Calculated properties

[PBEsol] tetragonal Nb₃Ru (P4/mmm), neutral antisite ruthenium on the niobium sublattice (next to 4 Nb and 4 Ru), simulation box of 32 atoms: average DOS within approximately ±0.4 eV of the Fermi level = 0.704 states/eV per atom
[HSE12s] trigonal tantalum digermanide (TaGe₂) (P3₂12), substitutional antimony impurity at the germanium site, 1 out of 18: average DOS within approximately ±0.4 eV of the Fermi level = 0.265 states/eV per atom
[r2SCAN] tetragonal Ag₅InSn₂ (I4/mmm): average DOS within approximately ±0.4 eV of the Fermi level = 0.302 states/eV per atom
[AM05] tetragonal V₄MnIr₅ (P4/mmm), substitutional tantalum impurity at the vanadium site (site 2 of 2), x_Ta = 25%: average DOS within approximately ±0.4 eV of the Fermi level = 1.058 states/eV per atom, near-EF spin polarization = 4.05 %, net spin magnetic moment per cell = 2.815 μ_B, highest spin magnetic moment among all atomic sites = 2.699 μ_B
[HSE06] tetragonal MgPd₅Te (P4/mmm), neutral tellurium-site vacancy, simulation box of 28 atoms: average DOS within approximately ±0.4 eV of the Fermi level = 0.320 states/eV per atom
[MS-B86bl] monoclinic NiV₂Se₆ (C2/m): average DOS within approximately ±0.4 eV of the Fermi level = 0.310 states/eV per atom
[r2SCAN+SOC] Sr2MgRh4Ge3 (C222), Ga substituting for Ge (4-fold site), 1 in 9: average DOS within approximately ±0.4 eV of the Fermi level = 0.390 states/eV per atom
[SOGGA] tetragonal LaRhSn₅ (P4/mmm): average DOS within approximately ±0.4 eV of the Fermi level = 0.502 states/eV per atom
[r2SCAN+rVV10] YAuBi2 (P4/mmm), neutral Bi vacancy, 32-atom cell: average DOS within approximately ±0.4 eV of the Fermi level = 0.428 states/eV per atom
[r2SCAN] ScGeO (P4/nmm), N substituting for O, 1 in 8 (remark: doubtful): average DOS within approximately ±0.4 eV of the Fermi level = 0.178 states/eV per atom
[r2SCAN] cubic Ni₂InSn₃ (Pn3̄m): average DOS within approximately ±0.4 eV of the Fermi level = 0.332 states/eV per atom
[optB88-vdW] fluorite-type PtAl2 (Fm-3m): average DOS within approximately ±0.4 eV of the Fermi level = 0.403 states/eV per atom
[PBEsol] monoclinic TiPd₄Au₃ (C2/m), substitutional copper impurity at the gold site (next to 4 Au and 8 Pd), 1 out of 12: average DOS within approximately ±0.4 eV of the Fermi level = 0.531 states/eV per atom
[MS1] Y2RuNi3P4 (P-4m2): average DOS within approximately ±0.4 eV of the Fermi level = 0.405 states/eV per atom
[HSE06] monoclinic WRuCu₂Al₆ (C2), substitutional gold impurity at the copper site (14-fold site), 1 out of 6: average DOS within approximately ±0.4 eV of the Fermi level = 0.345 states/eV per atom
[r2SCAN-L] tetragonal SrCoSi (P4/nmm): average DOS within approximately ±0.4 eV of the Fermi level = 0.605 states/eV per atom